DFT results

rhombohedral AgGa₄P₃Se₂ (space group #160) by r²SCAN+rVV10 → density 4.83 g cm⁻³, energy relative to the most stable decomposition products 104 meV per atom, cohesive energy of the solid 3.54 eV/atom, DOS at the Fermi level 0.21 per eV per atom
Pd2CoIn (space group I4/mmm) by PBEsol → density 10.76 g cm⁻³, DOS at the Fermi level 1.33 per eV per atom
orthorhombic LiVN₂ (space group #26), no spin by r2SCAN → density 3.55 g cm⁻³, cohesive energy of the solid 4.94 eV/atom
RuV2O6 (space group P21/c) by r²SCAN+U+rVV10 → density 5.47 g cm⁻³, energy relative to the most stable decomposition products 11 meV per atom
triclinic BaIr₂O₅ (space group #2) by r2SCAN → density 8.20 g cm⁻³, cohesive energy of the solid 5.25 eV/atom
cubic Mn₂NiSb (space group #216) by r2SCAN → density 8.15 g cm⁻³, cohesive energy of the solid 3.48 eV/atom, DOS at the Fermi level 0.344 per eV per atom
monoclinic LaCu₃O₆ (space group #12) by r2SCAN → density 5.81 g cm⁻³, energy relative to the most stable decomposition products 66 meV per atom, cohesive energy of the solid 4.65 eV/atom
triclinic BaSnMoO₆ (space group #2) by r2SCAN → density 5.58 g cm⁻³, energy relative to the most stable decomposition products 181 meV per atom, cohesive energy of the solid 5.39 eV/atom
tetragonal Cu₂FeAlSe₄ (space group #121) by r2SCAN → density 5.09 g cm⁻³, energy relative to the most stable decomposition products 37 meV per atom, cohesive energy of the solid 3.81 eV/atom
YAu3P2 (space group Cm) by r²SCAN+rVV10 → density 9.45 g cm⁻³, energy relative to the most stable decomposition products 91 meV per atom, cohesive energy of the solid 4.39 eV/atom, DOS at the Fermi level 0.22 per eV per atom
HgWI6 (space group P-1) by r²SCAN+rVV10 → density 6.57 g cm⁻³, energy relative to the most stable decomposition products 71 meV per atom, cohesive energy of the solid 2.37 eV/atom
rhombohedral Ti₂AsF (space group #166) by r²SCAN+U → density 3.44 g cm⁻³